Crystal & Symmetry & System & Method & Electron work function [eV] \\
\hline
CuZn & R-3m & (10-10) surface, 3.8 Å film & PBE & 4.2 \\
Ru2Al3 & I4/mmm & (001) surface, 7.2 Å film & PBEsol & 3.5 \\